transition-state theory on ωB97M-V//r²SCAN+rVV10 with a CCSD(T) cluster correction gives the etch step (*Si)3SiH + H2O(g) → (*Si)3Si(OH) + H2(g) (H2O replacing H) on Si(111) with one H on each top Si atom (1.15 nm² cell) (remark: r2SCAN+rVV10 missed its lab check on barriers) a log10 of the pseudo-first-order rate constant in s⁻¹ per free site, from the gas at 1 Torr and 25 °C of -24.8, a log10 of the pseudo-first-order rate constant in s⁻¹ per free site, from the gas at 1 Torr and 250 °C of -13.1, a log10 of the pseudo-first-order rate constant in s⁻¹ per free site, from the gas at 1 Torr and 600 °C of -6.6 and a log10 of the kinetic constant in s⁻¹ for the adsorbed molecule passing over the barrier at 25 °C of -18.1.